{"compound": "CaP2", "space_group": "No. 14", "method": "HSE06 + SOC", "undoped Seebeck coefficient with scattering by density of states (900 K) [μV/K]": 444}
{"compound": "Ca2LaAgSe4", "space_group": "No. 10", "method": "r2SCAN + SOC", "remark": "The undoped crystal's own electrons and holes change the coefficient by 10 μV/K or more up to 10¹⁸ per cm³ at 900 K, and the second set's often at heavier doping and lower temperature too. Those values hang on the gap, and on giving electrons and holes the same relaxation time. r2SCAN usually makes a gap too narrow. HSE06 gives these bands a gap of 1.75 eV", "undoped Seebeck coefficient with scattering by density of states (900 K) [μV/K]": -724}
{"compound": "BaCaGe", "space_group": "No. 62", "method": "r2SCAN + SOC", "remark": "The undoped crystal's own electrons and holes change the coefficient by 10 μV/K or more up to 10¹⁹ per cm³ at 600 K and up to 10²⁰ at 900 K, and the second set's often at heavier doping and lower temperature too. Those values, of which some even have their sign reversed, hang on the gap, and on giving electrons and holes the same relaxation time. r2SCAN usually makes a gap too narrow. HSE06 gives these bands a gap of 0.68 eV", "undoped Seebeck coefficient with scattering by density of states (300 K) [μV/K]": -770, "undoped Seebeck coefficient with scattering by density of states (600 K) [μV/K]": -402, "undoped Seebeck coefficient with scattering by density of states (900 K) [μV/K]": -271}
{"compound": "Bi3ScO7", "space_group": "C2221", "method": "r2SCAN + SOC", "remark": "The undoped crystal's own electrons and holes change the coefficient by 10 μV/K or more up to 10²⁰ per cm³ at 300 K, up to 10²¹ at 600 K and up to 10²¹ at 900 K, and the second set's often at heavier doping and lower temperature too. Those values, of which some even have their sign reversed, hang on the overlap, and on giving electrons and holes the same relaxation time. r2SCAN can close a real gap. HSE06 gives these bands a gap of 0.12 eV", "undoped Seebeck coefficient with scattering by density of states (300 K) [μV/K]": -30, "undoped Seebeck coefficient with scattering by density of states (600 K) [μV/K]": -25, "undoped Seebeck coefficient with scattering by density of states (900 K) [μV/K]": -17}
{"compound": "ordered MgGeAs1.5P0.5", "space_group": "No. 5", "method": "HSE06 + SOC", "undoped Seebeck coefficient with scattering by density of states (900 K) [μV/K]": -474}
{"compound": "AgAlP2Se6", "space_group": "No. 5", "method": "r2SCAN + SOC", "undoped Seebeck coefficient with scattering by density of states (900 K) [μV/K]": -752}
{"compound": "Cu3TaTe3Se", "space_group": "No. 160", "method": "r2SCAN + SOC", "remark": "The undoped crystal's own electrons and holes change the coefficient by 10 μV/K or more up to 10¹⁸ per cm³ at 900 K, and the second set's often at heavier doping and lower temperature too. Those values hang on the gap, and on giving electrons and holes the same relaxation time. r2SCAN usually makes a gap too narrow. HSE06 gives these bands a gap of 1.60 eV", "undoped Seebeck coefficient with scattering by density of states (600 K) [μV/K]": 930, "undoped Seebeck coefficient with scattering by density of states (900 K) [μV/K]": 609}
{"compound": "Ge2As2Te5", "space_group": "No. 164", "method": "r2SCAN + SOC", "remark": "The undoped crystal's own electrons and holes change the coefficient by 10 μV/K or more up to 10¹⁸ per cm³ at 300 K, up to 10¹⁹ at 600 K and up to 10²⁰ at 900 K, and the second set's often at heavier doping and lower temperature too. Those values hang on the gap, and on giving electrons and holes the same relaxation time. r2SCAN usually makes a gap too narrow. HSE06 gives these bands a gap of 0.37 eV", "undoped Seebeck coefficient with scattering by density of states (300 K) [μV/K]": -154, "undoped Seebeck coefficient with scattering by density of states (600 K) [μV/K]": -57, "undoped Seebeck coefficient with scattering by density of states (900 K) [μV/K]": -36}
{"compound": "In2Te3", "space_group": "Cc", "method": "r2SCAN + SOC", "remark": "The undoped crystal's own electrons and holes change the coefficient by 10 μV/K or more up to 10¹⁸ per cm³ at 900 K, and the second set's often at heavier doping and lower temperature too. Those values hang on the gap, and on giving electrons and holes the same relaxation time. r2SCAN usually makes a gap too narrow. HSE06 gives these bands a gap of 1.03 eV", "undoped Seebeck coefficient with scattering by density of states (600 K) [μV/K]": -603, "undoped Seebeck coefficient with scattering by density of states (900 K) [μV/K]": -393}
{"compound": "Ba2InSbSe5", "space_group": "No. 36", "method": "r2SCAN + SOC", "remark": "The undoped crystal's own electrons and holes change the coefficient by 10 μV/K or more up to 10¹⁸ per cm³ at 900 K, and the second set's often at heavier doping and lower temperature too. Those values hang on the gap, and on giving electrons and holes the same relaxation time. r2SCAN usually makes a gap too narrow. HSE06 gives these bands a gap of 1.45 eV", "undoped Seebeck coefficient with scattering by density of states (600 K) [μV/K]": -853, "undoped Seebeck coefficient with scattering by density of states (900 K) [μV/K]": -541}
{"compound": "CuPt2S4", "space_group": "P2/m", "method": "r2SCAN + SOC", "remark": "The undoped crystal's own electrons and holes change the coefficient by 10 μV/K or more up to 10¹⁹ per cm³ at 600 K and up to 10²⁰ at 900 K, and the second set's often at heavier doping and lower temperature too. Those values, of which some even have their sign reversed, hang on the gap, and on giving electrons and holes the same relaxation time. r2SCAN usually makes a gap too narrow. HSE06 gives these bands a gap of 0.98 eV", "undoped Seebeck coefficient with scattering by density of states (300 K) [μV/K]": -452, "undoped Seebeck coefficient with scattering by density of states (600 K) [μV/K]": -185, "undoped Seebeck coefficient with scattering by density of states (900 K) [μV/K]": -113}
{"compound": "YNbPd2Sn2", "space_group": "Pmn21", "method": "r2SCAN + SOC", "remark": "The undoped crystal's own electrons and holes change the coefficient by 10 μV/K or more up to 10¹⁹ per cm³ at 600 K and up to 10²⁰ at 900 K, and the second set's often at heavier doping and lower temperature too. Those values, of which some even have their sign reversed, hang on the gap, and on giving electrons and holes the same relaxation time. HSE06 gives these bands a gap of 0.54 eV", "undoped Seebeck coefficient with scattering by density of states (300 K) [μV/K]": -162, "undoped Seebeck coefficient with scattering by density of states (600 K) [μV/K]": -147, "undoped Seebeck coefficient with scattering by density of states (900 K) [μV/K]": -123}
{"compound": "RhAsS4", "space_group": "No. 12", "method": "r2SCAN + SOC", "remark": "The undoped crystal's own electrons and holes change the coefficient by 10 μV/K or more up to 10¹⁹ per cm³ at 900 K, and the second set's often at heavier doping and lower temperature too. Those values hang on the gap, and on giving electrons and holes the same relaxation time. r2SCAN usually makes a gap too narrow. HSE06 gives these bands a gap of 1.41 eV", "undoped Seebeck coefficient with scattering by density of states (600 K) [μV/K]": -733, "undoped Seebeck coefficient with scattering by density of states (900 K) [μV/K]": -456}
{"compound": "RuSe2", "space_group": "No. 205", "method": "r2SCAN + SOC", "remark": "The undoped crystal's own electrons and holes change the coefficient by 10 μV/K or more up to 10¹⁹ per cm³ at 600 K and up to 10²⁰ at 900 K, and the second set's often at heavier doping and lower temperature too. Those values, of which some even have their sign reversed, hang on the gap, and on giving electrons and holes the same relaxation time. r2SCAN usually makes a gap too narrow. HSE06 gives these bands a gap of 1.24 eV", "undoped Seebeck coefficient with scattering by density of states (300 K) [μV/K]": -781, "undoped Seebeck coefficient with scattering by density of states (600 K) [μV/K]": -357, "undoped Seebeck coefficient with scattering by density of states (900 K) [μV/K]": -224}
{"compound": "CsHgBr3", "space_group": "No. 152", "method": "r2SCAN + SOC", "undoped Seebeck coefficient with scattering by density of states (900 K) [μV/K]": -865}
{"compound": "CuRhSnS4", "space_group": "Imma", "method": "r2SCAN + SOC", "remark": "The undoped crystal's own electrons and holes change the coefficient by 10 μV/K or more up to 10¹⁸ per cm³ at 600 K and up to 10¹⁹ at 900 K, and the second set's often at heavier doping and lower temperature too. Those values, of which some even have their sign reversed, hang on the gap, and on giving electrons and holes the same relaxation time. r2SCAN usually makes a gap too narrow. HSE06 gives these bands a gap of 1.55 eV", "undoped Seebeck coefficient with scattering by density of states (600 K) [μV/K]": -547, "undoped Seebeck coefficient with scattering by density of states (900 K) [μV/K]": -433}